Simulation summary

DFT (r2SCAN) predicts that a neutral nitrogen vacancy defect (VN) in Li2Mn4N3 [#14] (N-rich limit) has a formation energy of 1.57 eV.
When CuP2 (P21/c) is measured, the density is 4.2 g/cm³ (CuP2 type, 298 K). r²SCAN+rVV10 gives CuP2 [#14] a density of 4.39 g/cm³, an energy above competing phases of -27 meV/atom and a cohesive energy of 3.91 eV/atom.
DFT (r2SCAN) predicts that monoclinic ErKO8W2 (remark: 4f levels left out) has a calculated band gap of 4.01 eV.
DFT (r2SCAN) gives CTeZr2 [#160] an elongation of the equilibrium shape of 1, a flatness of the equilibrium shape of 1.448, a share of the equilibrium shape on its main form of face of 33 %, a mean surface energy of the equilibrium shape of 1.28 J/m², a formation energy of a 5 nm particle of -0.842 eV per atom and a sphericity of the equilibrium shape of 0.92.
HSE06 with spin-orbit coupling where it matters, at 300 K predicts that GaInO5Zn2 [#194] (carriers: holes) has a density-of-states mass of the holes in HSE06 of 5.13 mₑ.
DFT (r2SCAN) gives a phosphorus interstitial (P_i) in monoclinic tridymite (O2Si) [#9] (remark: with the framework broken) a binding energy of one added P atom of -3.25 eV.
DFT (r2SCAN) gives a (0 1 0) slab of In2NiSn4Y2 [#65] an adsorption energy of whole H2O in r2SCAN of -0.87 eV.
DFT (r2SCAN) predicts that Co2Fe2Ge [#166] has a shear modulus of 89 GPa and a Young's modulus of 230 GPa.
evGW0 predicts that C8O4Se2 [#58] has a calculated band gap of 3.36 eV.
r²SCANh gives ordered Ga0.5Al0.5N [#33] a calculated least direct gap of 4.38 eV, a calculated band gap with spin-orbit coupling of 4.38 eV, a density of 4.79 g/cm³ and an energy above competing phases of 2 meV/atom.
DFT (r2SCAN) gives La3Ni4Ga4 [I-43m] a largest atomic moment of 0.25 μB, a magnetisation of 0.07 T, a size of the spin polarisation at Fermi level of 66 % and a lead of parallel spins over the best other order of 7 meV per magnetic atom.
DFT (r2SCAN) gives SrRh2As2 [I4/mmm] a bulk modulus of 85 GPa.
r²SCAN+rVV10 gives Sr2AgCd [Amm2] a bulk modulus of 29 GPa.
hybrid DFT (HSE06) gives Zr8Ge7MoO32 [I-4] (remark: the magnetic order is undecided) a net magnetic moment of 0.04 μB/atom.
r²SCAN+rVV10 gives Sb2Se2S [Pnma] a bulk modulus of 31 GPa.
r²SCANh predicts that B15Cu16InSe32 [#82] has a volume of 17.3 Å³/atom.